Computed values

We ran DFT-HSE06 on Ca6Ag2NS (P21/c) and found that its theoretical band gap is 0.00 eV. When CsAcMnS4 (P2_1/m) is calculated with DFT-HSE06, the theoretical band gap is 1.31 eV.